When the reaction Mo(NMe2)3* + H2 → MoH(NMe2)2* + HNMe2 (with further changes of bonds) on hydroxylated monoclinic ZrO2(-111), with 4.5 bridging OH per nm², carrying the product of O-H* + Mo(NMe2)4 → O-Mo(NMe2)3* + HNMe2 (slab cell with a surface area of 1.33 nm²) is calculated with ωB97M-V//r2SCAN+rVV10 (remark: not checked against measurements; a structure isn't fully relaxed; the precursor's own reaction is doubtful), the reaction energy before product desorption, relative to the separated reactants is 0.00 eV.
We ran optB88-vdW//r2SCAN+rVV10 on the reaction Si-H* + PH2(tBu) → Si-PH(tBu)* + H2 (PH2(tBu) = (tert-butyl)phosphine) on hydrogen-passivated Si0.5Ge0.5(100)-(2×1) surface with a single H on every dimer atom (slab cell with a surface area of 1.22 nm²) (remark: not checked against measurements; one random arrangement of the alloy) and found that its ΔE, separated reactants → separated products is -0.50 eV.